{"formula": "amorphous Si₂N₂O (1.7 NH₂/nm², 3.4 OH/nm², 3.4 NH/nm²)", "case": "reaction O-H* + B2H6 → O-BH2* + BH3* + H2 (with further changes of bonds), simulation cell cross-section 1.18 nm²", "xc": "r2SCAN+rVV10", "remark": "its edge-sharing tetrahedra may be unusually reactive; one patch of a glass that a learned potential made; other bonds change too; the slab has a lower form", "product-state length of the newly formed B–O bond [angstrom]": 1.35}
{"formula": "amorphous Al2O3 with 7.2 OH per nm²", "case": "reaction O-H* + HBpin → O-B(pin)* + H2 (HBpin = pinacolborane), 1.11 nm² cell", "xc": "r2SCAN+rVV10", "remark": "one patch of a glass that a learned potential made; other bonds change too; the slab has a lower form", "product-state length of the newly formed B–O bond [angstrom]": 1.36}
{"formula": "α-cristobalite SiO₂(101) with single silanols (one OH per surface Si) at 4.9 per nm²", "case": "reaction O-H* + BBr3 → O-BBr2* + HBr (first ligand exchange), periodic surface cell, 1.63 nm²", "xc": "r2SCAN+rVV10", "bond distance of the new B-O bond in the product state [angstrom]": 1.32}